CrVO4-type FeO4P, (112)-oriented surface, O termination above O, O and PO | r2SCAN+U | outward relaxation of surface O atoms relative to the slab center 0.01 Å
BiIO3Te (space group P21/c, No. 14), (100)-oriented surface, I termination above Te, from the bulk band edges | HSE06 | conduction band minimum below the vacuum level 3.51 eV
Ba3P4 (space group Fdd2, No. 43), (110)-oriented surface, P termination above Ba | r2SCAN+rVV10 | E_SS − E_V (filled surface states) 0.13 eV | direction-averaged surface stress (tensile positive) 0.5 N/m
inverse spinel O4SnZn2 (space group Imma, No. 74), (110)-oriented surface, half a plane of Zn termination above ZnSnO4, from the bulk band edges | HSE06 | conduction band minimum below the vacuum level 4.15 eV; vs experiment: O4SnZn2 (Fd-3m): electron affinity = 4.33 eV
tetragonal O3SrTi, strontium antisite on the titanium site, at the chemical potential limit most favorable to the defect | r2SCAN with HSE06 band edges (remark: By its imaginary polar vibration the perfect crystal would distort at 0 K, and these numbers are for the undistorted form) | E_form (E_F at midgap) 3.61 eV
α-quartz O2Si (space group P3221, No. 154), carbon substituting for oxygen paired with fluorine substituting for oxygen | HSE06 (remark: C_O–F_O(+1) has rearranged away from the named sites) | net spin magnetic moment m_s at defect charge +1 0 Bohr magnetons
anorpiment (As2S3) (space group P-1), F on S's site, site 2i at 0.31 0.78 0.62 | r2SCAN+rVV10 with HSE06 band edges | number of unpaired electrons in the +1 charge state 0.00 | number of unpaired electrons in the 0 charge state 1 | number of unpaired electrons in the -1 charge state 0.00
BaZr(PO4)2 (space group P-3m1), O vacancy, site 2d at 1/3 2/3 0.05 | r2SCAN with HSE06 band edges (remark: further charges may be stable; The perfect crystal gains by a distortion that a defect or a carrier set off in another calculation, so it is probably unstable at 0 K, and these numbers are for the undistorted form) | number of unpaired electrons in the +2 charge state 0.00 | number of unpaired electrons in the +1 charge state 1 | number of unpaired electrons in the 0 charge state 0.00
wurtzite OZn, silicon substituting for zinc paired with an oxygen vacancy | HSE06 (remark: Si_Zn–v_O(+4) may not be converged; shallow levels aren't counted) | q_max (most positive stable charge) 4 e
Sb2S6O21 (space group P-1), N on O's site, site 2i at 0.38 0.09 0.09 | r2SCAN+rVV10 with HSE06 band edges | (1+/0) level relative to the valence band maximum 0.56 eV | (1+/0) level's depth below the conduction band minimum 5.41 eV | (0/1-) level relative to the valence band maximum 1.40 eV | (0/1-) level's depth below the conduction band minimum 4.57 eV
AlK6Na3Sb4 (space group P63/mmc, No. 194), (0001)-oriented surface, half a plane of K termination above Na3AlSb3, from the bulk band edges | HSE06 | ionization potential 2.81 eV
HfTi4N4 (space group I4/m) | r²SCAN | shortest Ti–N bond length 2.06 Å | shortest Hf–N bond length 2.20 Å
monoclinic O2Zr, carbon substituting for oxygen paired with titanium substituting for zirconium | PBE0 (remark: some electrons of C_O–Ti_Zr(-3) may be the host's own) | pair binding energy for C_O′′ + Ti_Zr′ -> (C_O-Ti_Zr)′′′ (> 0 is attractive) -0.51 eV
PtCuIn4 (space group P4/mmm), (101) surface, ending in 2 In over PtCu | r²SCAN | surface energy 0.84 J/m²
Ge4Ni3OsPm2 (space group P-4m2, No. 115), neutral nickel vacancy, 2g (0, 0.5, 0.62), nickel-rich growth | r²SCAN | formation energy of the unrelaxed defect 1.37 eV | change in the non-4f part of the net moment 0.0 Bohr magnetons
TiO2(B) (space group C2/m), N on O's site, site 4i at 0.26 0 0.15 | HSE06 | (3+/2+) level relative to the valence band maximum 1.33 eV | (3+/2+) level's depth below the conduction band minimum 3.05 eV